{"formula": "K2AgVS4", "sg": "Fddd", "case": "(010) surface, 12.8 Å film", "xc": "PBEsol", "calculated band gap [eV]": 0.9}
{"formula": "trigonal Y2SSeH2", "sg": "P-3m1, No. 164", "case": "(11-20)-oriented surface, 5.6 Å slab", "xc": "HISS", "calculated band gap [eV]": 3.0}